Pd5Au5In2 (space group C2/m), (311) surface by r²SCAN → surface energy γ 1.1 J m-2
CdAgY2 (space group #123) by r²SCAN → K0 66 GPa
Hf2Ca3O7 (space group #68) by r²SCAN+rVV10 → volume per atom 13 Å³ per atom
Zn2CaAs2 (space group #164) by HSE → theoretical E_gap 1.3 eV
smithsonite (ZnCO3) (space group #167) by G0W0 from r²SCAN (with r²SCAN's spin-orbit coupling added) → theoretical G0W0+SOC direct band gap 7.88 eV, theoretical minimum direct gap minus fundamental gap from G0W0 with spin-orbit coupling 0.96 eV
AlGe (space group #2), interstitial C (C_i) by r²SCAN → binding energy of a single interstitial C atom -2.14 eV, V(host + one C atom) − V(host) 12.1 Å^3, C-induced change in net cell magnetic moment (one atom added) 0.00 μB
Rb3BAs2 (space group C2/c) by r²SCAN → net spin moment 0.0 μB/atom
Al2Zn2O5 (space group #160) by an optimally tuned hybrid with spin-orbit coupling → theoretical E_gap 5.4 eV
NaAg4F5 (space group I4/mmm) by r²SCAN+rVV10 → ΔHf -1.5 eV per atom
Be7MgAg16Ge8S32 (space group #82) by r²SCANh → volume per atom 20 Å³ per atom
InZn3La (space group #107) by r²SCAN+rVV10 → theoretical E_gap 0.0 eV
NiTeO3 (space group #62), (110) slab by r²SCAN+U+rVV10 → surface energy γ 0.9 J m-2